We ran transition-state theory on RPBE//r2SCAN+rVV10 on the etch step (*Si)2SiCl2 + HCl(g) → (*Si)SiCl3 + *SiH (HCl breaking the Si-Si back bond; once the site has reacted with 1 HCl) on Si(111) with one Cl bonded to every outermost Si atom (cell area 1.15 nm²) (remark: r2SCAN+rVV10 missed its lab check on barriers; includes the strain of a crowded layer) and found that its log10 of the rate of crossing the barrier in s⁻¹ (from the gas at 1 Torr, per free site, 25 °C) is -49.0, its log10 of the rate of crossing the barrier in s⁻¹ (from the gas at 1 Torr, per free site, 250 °C) is -26.7 and its log10 of the rate of crossing the barrier in s⁻¹ (from the gas at 1 Torr, per free site, 600 °C) is -14.7.

When the reaction O-H* + GaMe3 → O-GaMe2* + CH4 (first ligand exchange) on OH-terminated amorphous SiO2 (4.1 OH nm⁻²) (simulation cell of area 1.45 nm²) is calculated with transition-state theory on RPBE//r2SCAN+rVV10 (remark: r2SCAN+rVV10 missed its lab check on barriers; one patch of a glass that a learned potential made), the log10 of the rate of crossing the barrier in s⁻¹ (from the gas at 1 Torr, per free site, 100 °C) is -7.5, the log10 of the rate of crossing the barrier in s⁻¹ (from the gas at 1 Torr, per free site, 200 °C) is -5.9, the log10 of the rate of crossing the barrier in s⁻¹ (from the gas at 1 Torr, per free site, 300 °C) is -4.8 and the log10 of the rate of crossing the barrier in s⁻¹ (from the gas at 1 Torr, per free site, 400 °C) is -4.1.